DFT results

3C-GaP, gallium-site hafnium
functional: DD-RSH-CAM
remark: this method missed its lab check on levels
zero phonon line (hole capture at charge 0): 1.64 eV
relaxation energy (hole capture at charge 0): 0.15 eV
mean phonon energy (hole capture at charge 0): 27 meV
lower bound on the Huang Rhys factor (hole capture at charge 0): 5.4
classical barrier to nonradiative capture (hole capture at charge 0): 3.79 eV
emission peak if radiative (hole capture at charge 0): 1.49 eV

hydroxylated monoclinic ZrO₂(-111) with 4.5×10¹⁴ cm⁻² bridging OH groups, reaction O-H* + AlMe2Cl → O-AlMeCl* + CH4 (first ligand exchange), 1.33 nm² surface cell
functional: r2SCAN+rVV10
remark: this method missed its lab check on barriers; a lower path may exist
activation barrier (from the adsorbed state): 0.64 eV
transition-state energy (relative to the separated reactants): -1.96 eV
reverse barrier (from the adsorbed products): 1.68 eV

CH₃C(CH)O adsorbate on RuAl(100), Al-terminated
functional: optB88-vdW//rev-vdW-DF2
remark: the same calculation in rev-vdW-DF2 missed its lab check
formation energy (against CH4(g), H2O(g) and H2(g)): 1.59 eV

(100) surface of β-ZrF₄, reaction Zr* + 4 F* + 2 HCOOH(g) → Zr vacancy + ZrF2(HCOO)2(g) + 2 HF(g) at a top Zr atom (originally bonded to 6 F), 1.54 nm² surface cell
functional: ωB97M-V//r2SCAN+rVV10
remark: r2SCAN+rVV10 missed its lab check on which materials etch
overall reaction energy per atom removed: 3.83 eV

the reaction CH3CH(CH3)NC(CH3)O* + O* → CH3C(CH3)NC(CH3)O* + OH* on Cu(111)
functional: rev-vdW-DF2
remark: this method missed its lab check
activation barrier from the separately adsorbed reactants: 0.91 eV

H-terminated Si(110) with one H per top-layer Si atom, etch step (*Si)(*SiH)SiF2 + F(g) → (*SiH)SiF3 + *Si• (F• breaking the Si-Si back bond; once the site has reacted with 1 HF), 1.25 nm² surface cell
functional: RPBE//r2SCAN+rVV10
remark: not checked against measurements
reaction energy (from the separated reactants to the product): -4.56 eV

La₂NiGa₁₀ (I4/mmm), crystal structure from r2SCAN
functional: HSE06 + Boltzmann transport with a constant mean free path
remark: the same calculation in r2SCAN missed its lab check; a component's sign depends on the scattering that is assumed; so anisotropic that a polycrystal's value can lie far from the mean
ordinary weak-field Hall coefficient at 295 K (negative if electron-like) (field along a): 13.5 ×10⁻¹⁰ m³/C
ordinary weak-field Hall coefficient at 295 K (negative if electron-like) (field along c): 1.03 ×10⁻¹⁰ m³/C
ordinary weak-field Hall coefficient at 295 K (negative if electron-like) (averaged over directions): 9.34 ×10⁻¹⁰ m³/C

amorphous SiO2 with 4.1 Si-CH3 per nm², surface Si atom (bonded to 3 O, and to O of the adsorbate; 1.1 Å below the adsorbate-free surface's top heavy atom) beside reacted acetylacetone (enol) (turned into C6H11O2 (with CH3 from the slab, on Si)), coverage 0.69 per nm²
functional: HSE06 ΔSCF on r2SCAN+rVV10 geometries
remark: its lab check passed, but had no case like this; one small patch, and a learned potential made the glass; other products may be lower
core-level Si 2p3/2 binding energy (from the vacuum level of the adsorbate-free surface, calibrated to one measured line): 107.98 eV
core-level Si 2p3/2 binding-energy shift (relative to the substrate's own line): -0.12 eV

Hf₀.₅Zr₀.₅O₂:Ca (Pca2₁, 3.12% cation-site substitution, 1.56% of O sites vacant for charge balance), (001) thin film under +3% biaxial strain, one quasirandom Zr₁₆Hf₁₅CaO₆₃ supercell
functional: r2SCAN+rVV10
mean Bader charge of Ca: 1.59 e
mean Bader charge of Hf: 2.73 e
mean Bader charge of Zr: 2.69 e
mean Bader charge of O: -1.36 e

single Ag atom adsorbed at a close-packed step of Mo(110)
functional: RPBE
remark: the same calculation in r2SCAN+rVV10 missed its lab check on barriers
hopping barrier on the upper terrace: 0.126 eV
hopping barrier along the step's foot: 0.170 eV
barrier for descending the step by a hop, from its upper edge: 0.312 eV
Ehrlich-Schwoebel barrier by a hop (descent saddle less terrace saddle): 0.236 eV

the reaction COOH* → CO* + OH* on Ru(0001)
functional: r2SCAN+rVV10//rev-vdW-DF2
remark: the same calculation in rev-vdW-DF2 missed its lab check
activation barrier from the adsorbed reactant: 0.49 eV

amorphous oxide with a metal composition of In:Ga:Zn = 1:3:2, In atom (bonded to 5 O at 2.06 to 2.31 Å), defect-free, melt-quenched sample 4
functional: r2SCAN with semicore states
remark: such values missed their lab check, which had only other elements; a learned potential made the glass; the sign means little, as η is near 1
quadrupole coupling C_Q of ¹¹⁵In: 188 MHz

single gas-phase pair of neutral Si and Ga atoms, lowest-energy electronic solution found, vs. two non-interacting atoms
functional: scalar-relativistic LDA
remark: not checked against measurements
interaction energy (0.2 Å apart): 8261.2 eV
interaction energy (0.25 Å apart): 5174.0 eV
interaction energy (0.3 Å apart): 3378.4 eV
interaction energy (0.35 Å apart): 2275.5 eV
interaction energy (0.4 Å apart): 1583.3 eV
interaction energy (0.45 Å apart): 1140.1 eV

TiAl (P4/mmm), fluorine at an interstitial site, p(HF) = p(H₂) = 1 bar, assuming no compound formation
functional: PBEsol on rescaled r2SCAN geometries
remark: not checked against measurements; run without spin, though r2SCAN would give the crystal moments
log10 of the solubility in F atoms per host atom (100 °C): -16.2
log10 of the solubility in F atoms per host atom (400 °C): -11.1
log10 of the solubility in F atoms per host atom (800 °C): -8.6

InGaZnO₄ with an amorphous structure, O atom (bonded to 1 In, 1 Ga and 2 Zn; 2.94 Å from the defect) at an O vacancy (charge 0; the missing O was bonded to 1 In and 3 Zn; nearest metals Zn at 1.6 Å, Zn at 1.8 Å, In at 1.9 Å, Zn at 2.5 Å and Ga at 3.3 Å)
functional: r2SCAN
remark: not checked against measurements; a learned potential made the glass; with the core hole its sign may differ
initial-state O 1s binding-energy shift (relative to its element's mean in the defect-free film): 0.26 eV
initial-state O 1s binding-energy shift (relative to the same atom without the defect): -0.24 eV

amorphous In-Ga-Zn oxide (In:Ga:Zn = 1:4:1), O atom (bonded to 2 Ga and 1 Zn; to 3 Ga and 1 Zn without the defect; 3.44 Å from the defect) at interstitial H (charge -1; as a hydroxyl; nearest metals Ga at 2.4 Å, Ga at 2.5 Å, In at 2.6 Å, Ga at 2.7 Å and In at 2.9 Å)
functional: r2SCAN
remark: such values missed their lab check; a learned potential made the glass; metals trap two of the electrons, and in HSE06 such forms are almost never as stable as charge +1; includes a lasting rearrangement of the glass
quadrupole coupling C_Q of ¹⁷O: 5.33 MHz
field-gradient asymmetry η: 0.52